Calculations on CrMn2Ni (Fm-3m) (+1.2% biaxial strain in the (001) plane) with DFT-PBEsol (remark: doubtful) yield an average volume per atom of 11.3 A^3/atom.
Calculations on CaSc₂TiO₆ (R3̄, #148) with SevenNet-0 (machine-learned potential) yield an average volume per atom of 13.4 A^3/atom.
With r²SCAN+SOC, we obtain for WRuAg2 (Amm2) an average volume per atom of 16.2 A^3/atom.
Calculations on AlB₄N₃P₂ (R3m, #160) (biaxially strained by -2% in the (0001) plane) with PET-OMAD-S (machine-learned potential) yield an average volume per atom of 8.8 A^3/atom.
With DFT-PBEsol, we obtain for ordered SmAgZn₀.₅Hg₀.₅Ga₂ (C222, #21) an average volume per atom of 20.0 A^3/atom.
With DFT-PBEsol, we obtain for Lu₂FeZnO₆ (R3̄, #148) an average volume per atom of 10.6 A^3/atom.
Calculations on BSb (P4₂/mnm, #136) with DFT-PBEsol yield an average volume per atom of 18.8 A^3/atom.
With DFT-r2SCAN, we obtain for Rb₂AuBr (Fm3̄m, #225) an average volume per atom of 35.3 A^3/atom.
With DFT-r2SCAN, we obtain for Sr3PbSe4 (Pmmm) an average volume per atom of 30.6 A^3/atom.
With DFT-HSE06, we obtain for CdPb₂SeTe₂ (I4̄m2, #119) an average volume per atom of 41.1 A^3/atom.
With DFT-r2SCAN, we obtain for Ca3As2P (P-62m) (-1.5% uniaxial strain along [0001]) an average volume per atom of 25.3 A^3/atom.
Calculations on Hf₃WN₄ (Cmmm, #65) with MACE-MPA-0 (machine-learned potential) yield an average volume per atom of 11.3 A^3/atom.